formula	symmetry	case	method	remark	result
BeSiF6	R-3	-	r2SCAN+rVV10	-	volume 8.9 Å³/atom
K2O	P42/mnm	-	r2SCAN with independent particles and HSE06's gap, where absorption reaches 1 per μm	by direct transitions alone, 0.21 eV above the indirect gap	photon energy at which absorption reaches 1 per μm 2.05 eV
Mn2Ga2S5	P-3m1, #164	-	r2SCAN+rVV10, averaged at 300 K	-	mean hole mass 1.03 mₑ
PdAl2	Fm-3m, #225	-	r2SCAN+rVV10	-	energy of formation -0.61 eV/atom
BaMg2Se3	Immm	-	r2SCAN+rVV10	-	density 4.48 g/cm³; energy above competing phases 34 meV/atom; cohesive energy 4.08 eV/atom
AgGaSe2	P-4m2	-	r2SCAN+rVV10	-	theoretical Kane energy of the transition across the least direct gap 3.74 eV; theoretical height of the onset of absorption above the band gap 0.14 eV
SbPTe3	R3m, #160	-	r2SCAN+rVV10 with independent particles and HSE06's gap, where absorption reaches 1 per μm	-	photon energy at which absorption reaches 1 per μm 0.43 eV
K4SeS	P4/mmm, #123	gap: G0W0, wavelength: 589, thickness: 500	r2SCAN with independent particles and G0W0's gap, at 589 nm	-	refractive index at 589 nm, if that lies below the direct gap 1.74; birefringence at 589 nm, if that lies below the direct gap 0.001